[r²SCAN+rVV10] hexagonal CsMnBr3 (cesium manganese bromide) in P6_3/mmc, (10-10)-oriented surface, film 19.6 angstroms in thickness (remark: not the ground state; doubtful: it includes the strain energy of another functional's geometry): surface energy = 0.17 J/m²
[HISS] 2H-SnS2 in P-3m1, Te substituting for Sn, 1 in 9: calculated widest gap near the Fermi level = 1.888 eV, calculated gap between filled and empty levels = 1.888 eV [measured: SnS2 (P-3m1): band gap 2.2 eV (n-type)]
[LDA] Zr2HfS3Se3, neutral Zr monovacancy (V_Zr) (site 2 of 2) in a sheet, 27-atom simulation cell (remark: doubtful): ionization potential = 6.50 eV
[r²SCAN] Ti2PdZn in F-43m, Ga substituting for Zn, 1 in 8: density of states within about 0.4 eV of the Fermi level = 0.723 states/eV per atom, spin polarisation near the Fermi level = 55.14 %, net spin moment of the cell = 19.78 μB, largest spin moment on one atom = 1.298 μB
[BEEF-vdW] cubic Ti3AlC (titanium aluminum carbide) in Pm-3m, Nb-for-Ti substitution (Nb_Ti), substitution level 1/24: density of states within about 0.4 eV of the Fermi level = 0.733 states/eV per atom
[r²SCAN] tetragonal ZrZn2Sb (zirconium zinc antimonide) in I-4m2, (100)-oriented surface, film 4.0 angstroms in thickness: work function = 4.49 eV
[LDA] tetragonal Sc-Co-In compound Sc3CoIn2 in P4/mmm: density of states within about 0.4 eV of the Fermi level = 0.718 states/eV per atom, spin polarisation near the Fermi level = -3.01 %, largest spin moment on one atom = 0.702 μB
[HSE06] monoclinic Ca-Pt-In compound Ca2Pt2In in C2/c, (100)-oriented surface, film 4.8 angstroms in thickness (remark: doubtful: it includes the strain energy of another functional's geometry): surface energy = 0.96 J/m²